DFT results

MgPb2SSe2 [P3m1]
functional: HSE06
cell volume per atom: 25 Å³ per atom

TaMoB [Cmcm]
functional: r2SCAN
cell volume per atom: 13 Å³ per atom

Mg5CdSSe5 [P31m]
functional: PBEsol+D3(BJ)
cell volume per atom: 26 Å³ per atom

RbCaVI6 [P312]
functional: PBEsol
cell volume per atom: 44 Å³ per atom

orthorhombic Ba₁₀As₃P₃ [Amm2, orthorhombic]
functional: PBEsol
cell volume per atom: 35 Å³ per atom

trigonal La₆Ag₂Zn [P3̄m1, trigonal]
functional: PBEsol
cell volume per atom: 29 Å³ per atom

tetragonal CrTaC₂ [P4/mmm, tetragonal]
functional: MACE-MPA-0 (machine-learned potential)
cell volume per atom: 10 Å³ per atom

monoclinic Cd₂Sn₂P₃Sb [C2, monoclinic]
functional: PET-MAD-S 1.6 (machine-learned potential)
cell volume per atom: 28 Å³ per atom

tetragonal FeRh₂Al₃ [P4/mmm, tetragonal]
functional: PBEsol
cell volume per atom: 13 Å³ per atom

monoclinic Bi₅SbSe₂Te₇ [Cm, monoclinic]
functional: PET-OMat-S+D3(BJ) (machine-learned potential)
cell volume per atom: 32 Å³ per atom

orthorhombic K₂Sr₂STe₂ [Immm, orthorhombic]
functional: PBEsol
cell volume per atom: 35 Å³ per atom

monoclinic FeCoPd₂Mn₂Ni₂ [P2/m, monoclinic]
functional: PBEsol
remark: doubtful
cell volume per atom: 12 Å³ per atom

monoclinic Cu₄Mg₂SiGeSe₃S₅ [Cm, monoclinic]
functional: PET-OMAD-S+D3(BJ) (machine-learned potential)
cell volume per atom: 19 Å³ per atom

monoclinic Pd₅Sn [C2/m, monoclinic]
functional: r2SCAN
cell volume per atom: 16 Å³ per atom

tetragonal Ti₂SiAsTe₂ [P4̄m2, tetragonal]
functional: LDA
cell volume per atom: 19 Å³ per atom

monoclinic ZnSiP₂ [C2, monoclinic]
functional: PBEsol
cell volume per atom: 19 Å³ per atom